First-principles data

## α-cristobalite SiO2(101) slab bearing 4.9 single silanols (≡Si-OH) per square nanometer of surface, band of the O-H stretch of weakly hydrogen-bonded OH bonded to Si (one mode per cell) at the reacting site before the step O-H* + Si(nPr)Cl3 → O-Si(nPr)Cl2* + HCl, slab model with a cell area of 1.6 nm²
rev-vdW-DF2 results
remark: such values missed their lab check in r2SCAN+rVV10
ω_harm: 3540 cm⁻¹